Simulation summary

| Formula | Symmetry | Method | Result |
|---|---|---|---|
| Ce3NpO8 | R-3m | r2SCAN shifted to the HSE06 gap | calculated onset–gap separation (E_onset − E_gap) 0.00 eV; lowest photon energy with direct absorption coefficient α_dir ≥ 10 μm⁻¹ 2.12 eV; absorption coefficient at 589 nm from direct transitions 8.9 per μm; limiting efficiency of a 0.5-micrometre-thick solar cell based on the direct absorption spectrum 24.4 % |
| AlNiPt₂Zn₂Zr₃ | Amm2, no. 38 | r²SCAN | ε″ (interband, 0.5 eV) 75; ε″ (interband, 0.75 eV) 41; ε″ (interband, 1 eV) 27; ε″ (interband, 1.25 eV) 24; ε″ (interband, 1.5 eV) 28; ε″ (interband, 2 eV) 28 |
| Ti5Pt2C3 | R-3m | r²SCAN | bare conduction-electron plasma energy E_p 3.92 eV; lowest unscreened intraband plasma energy over electric-field directions 2.97 eV; lowest plasmon energy 11.39 eV; percentage of solar radiation absorbed by an opaque slab 45 %; visible light transmission (VLT) through a 10 nm film 24 %; hyperbolic bandwidth 0.00 eV |
| Y3Rh2Sn | P4/mmm | r²SCAN | mean Bader atomic volume of yttrium 15.6 Å^3; mean Bader atomic volume of rhodium 26.4 Å^3; mean Bader atomic volume of tin 33.5 Å^3 |
| CoPRu | Pnma, no. 62 | r²SCAN | calculated electronic band gap 0.00 eV |
| Ba₃Bi₄Pt₂ | C2/m, no. 12 | r2SCAN+rVV10 | L* (CIELAB colour) 73; a* coordinate in CIELAB color space 0.00; CIELAB b* 2; CIELAB chroma C* 2 |
| MnO₆Pd₂ | P-31m, no. 162 | r2SCAN+rVV10 shifted to the HSE06 gap | static refractive index n(0) 2.79; electronic contribution to the dielectric constant 7.81; index of refraction n for 589 nm light 3.03; long-wavelength birefringence 0.665; 589 nm birefringence 0.778; reciprocal dispersive power 9.3 |
| Ag₂MgPd₆ | P4₂/mnm, no. 136 | r²SCAN | bare conduction-electron plasma energy E_p 4.72 eV; lowest unscreened intraband plasma energy over electric-field directions 4.64 eV; plasmonic FOM (−Re ε/Im ε) at 633 nm 0.54; percentage of solar radiation absorbed by an opaque slab 33 %; visible light transmission (VLT) through a 10 nm film 28 %; hyperbolic bandwidth 0.00 eV |
| C₃H₁₀N₂O₃ | P2₁/c, no. 14 | r2SCAN + SOC | VB spin splitting 0.00 meV; valence-band spin-splitting strength α_v 0.00 eV Å; conduction band spin-splitting energy 0.00 meV; CB spin-splitting coefficient α 0.00 eV Å |
| Cu₃Mg₂Pt | R-3m, no. 166 | r²SCAN | average partial charge on magnesium by Bader partitioning 1.58 e; average partial charge on platinum by Bader partitioning -2.03 e; average partial charge on copper by Bader partitioning -0.38 e |
| I₃K₂Tl | Immm, no. 71 | r2SCAN + SOC | VB spin splitting 0.00 meV; valence-band spin-splitting strength α_v 0.00 eV Å; conduction band spin-splitting energy 0.00 meV; CB spin-splitting coefficient α 0.00 eV Å |
| Hf₃Na₄S₈U | R-3m, no. 166 | r²SCAN | V/N 20.3 Å^3/atom |